Simulation summary

According to r2SCAN+rVV10 on rescaled rev-vdW-DF2 geometries, stepped Rh(211) with one Rh atom at a depth of 0.7 Å replaced by Ni (remark: the same calculation in rev-vdW-DF2 missed its lab check on pure metals; the slab may have a lower magnetic state) has an E_f(Ni_Rh) referenced to solid Rh and FM bulk Ni of 0.14 eV and an impurity segregation energy, E(this site) − E(same site type 4.5 Å deep) of -0.15 eV.